Simulation summary

α-Ta2C (space group P-3m1), In substituting for Ta, 1 in 18
functional: r²SCAN
substitutional energy: 3.38 eV

RuAl₅ (space group I4/mcm), neutral Al self-interstitial, cell size N_atoms = 24
functional: PBEsol+DMFT
maximum long-time d-shell magnetic moment in the paramagnetic phase: 0.036 μB
largest instantaneous d-shell moment m_inst: 1.353 μB

zirconium molybdate (space group C2/c), Ta-on-Mo substitution, 1 out of 8
functional: PBEsol
computed maximum gap around the Fermi energy: 2.487 eV
computed highest occupied to lowest unoccupied eigenvalue gap: 0.331 eV

Nb₆RuAu (space group Pm3̄), Li-on-Au substitution, 1 out of 4
functional: SevenNet-0 (machine-learned potential)
substitutional energy: 1.77 eV

Y₆AsSe₅(010) slab (space group C2/m), 12.1-Å-thick slab
functional: PBEsol
surface energy: 0.95 J/m^2

fergusonite gadolinium niobate
functional: PBEsol+SOC
remark: doubtful
maximum spin magnetic moment on a single atom: 6.742 μB
highest atom-resolved orbital moment m_L in absolute value: 0.015 μB

NaMgSb (space group P4/nmm)
functional: GW (G₀W₀@r2SCAN)
computed maximum gap around the Fermi energy: 1.781 eV
computed highest occupied to lowest unoccupied eigenvalue gap: 1.781 eV

Fe5Pt2PdNi2 (space group Pmmm), (110) surface, 4.3 Å film
functional: r²SCAN
magnetic moment: 1.83 Bohr magnetons per atom

LiAgCl2 (space group I-42d), neutral Li vacancy, 32-atom cell, from the pure elements
functional: vdW-DF-cx
remark: doubtful: it includes the strain energy of another functional's geometry
defect formation enthalpy ΔH_f: 3.96 eV

MgTi₃O₆, (112̄0) surface slab, around 8 Å in thickness, indices relative to the ordered structure's axes
functional: HSE06
computed energy band gap: 0.78 eV

Cs₂CdNiF₆ (space group Fm3̄m)
functional: MACE-MPA-0 (machine-learned potential)
remark: not the ground state
VRH Poisson's ratio: 0.260
longitudinal wave speed c_L in a polycrystal: 4.251 km s⁻¹
isotropic aggregate V_S: 2.421 km s⁻¹
Debye temperature from elastic constants: 310.9 K

ScZn₂BiO₆ (space group R3), neutral O vacancy (site 2 of 2), 40-atom supercell, referenced to the pure elements
functional: HSE06
remark: doubtful: it includes the strain energy of another functional's geometry
defect formation enthalpy ΔH_f: 2.29 eV

PdCuSn (space group I4/mmm), neutral Cu-on-Sn antisite defect, 30-atom supercell, referenced to the pure elements
functional: MS-PBEl
remark: doubtful: it includes the strain energy of another functional's geometry
defect formation enthalpy ΔH_f: 1.52 eV

Li2Sn2Se3 (space group P-1), Mg substituting for Li, 1 in 10
functional: vdW-DF-cx
computed highest occupied to lowest unoccupied eigenvalue gap: 0.000 eV

Sn4PtS9Se (space group Cm), sheet, 1 layer
functional: r2SCAN+D3(BJ)
cleaving energy: 0.30 J/m^2

Ag₂Cu₃Al₂(001) slab (space group C2/m), 13.8-Å-thick slab
functional: r²SCAN
work function Φ: 4.22 eV

Y2Pt3AgGe4 (space group P-4m2), neutral Pt vacancy (4-fold site), 30-atom cell
functional: HSE06
electronic DOS in a window of about ±0.4 eV centered on the Fermi energy: 0.316 states/eV per atom

TiVWMn (space group F-43m), Li substituting for Mn, 1 in 8
functional: r²SCAN
electronic DOS in a window of about ±0.4 eV centered on the Fermi energy: 1.141 states/eV per atom

MgCd₂ZnSe₄ (space group Pm), neutral Zn-on-Mg antisite defect, 32-atom supercell, referenced to the pure elements
functional: r2SCAN+D3(BJ)
defect formation enthalpy ΔH_f: 1.37 eV

strontium selenate(001) slab (space group I4₁/a), 9.1-Å-thick slab
functional: MACE-MPA-0 (machine-learned potential)
surface energy: 0.43 J/m^2

MnPt₂Al(110) slab (space group P4/mmm), 12.1-Å-thick slab
functional: PBEsol
remark: not the ground state
surface energy: 1.84 J/m^2

CaPdCd(001) slab (space group Pnma), 8.4-Å-thick slab
functional: HSE06
remark: doubtful
electronic DOS in a window of about ±0.2 eV centered on the Fermi energy: 0.440 states/eV per atom

Sc₅PSe₄(100) slab (space group I4/m), 12.8-Å-thick slab
functional: r²SCAN
electronic DOS in a window of about ±0.2 eV centered on the Fermi energy: 0.571 states/eV per atom

Ta₂MoN₃(112̄0) slab (space group P6̄m2), 8.7-Å-thick slab
functional: HISS
remark: doubtful: it includes the strain energy of another functional's geometry
surface energy: 2.86 J/m^2